Q: What does rev-vdW-DF2 give for the reaction MoCp2* + O* → Mo(Cp)* + cyclo[CH(O)CHCHCHCH]* on Mo(111) (remark: this method missed its lab check; only an estimate, as no saddle converged)?
A: The E<sub>TS</sub> − E<sub>IS</sub>, with the reactants adsorbed separately as the initial state is 2.14 eV.

Q: What does r²SCAN+rVV10//rev-vdW-DF2 give for Ru(acac)2 + H → Ru(acac) + H(acac) (all species adsorbed on Ru(10-15)) (Hacac: acetylacetone (enol), acac: acetylacetonate) (remark: the same calculation in rev-vdW-DF2 missed its lab check; close to its periodic image, so may depend on the cell's size)?
A: The E<sub>TS</sub> − E<sub>IS</sub>, with the reactants adsorbed separately as the initial state is 1.61 eV.

Q: What does rev-vdW-DF2 give for the reaction cyclo[CH(O)CH2CH2CHCHCH2CH2CH]* + O* → cyclo[CCH2CH2CH(O)CHCH2CH2CH]* + OH* on Rh(211) (remark: this method missed its lab check)?
A: The E<sub>TS</sub> − E<sub>IS</sub>, with the reactants adsorbed separately as the initial state is 1.25 eV.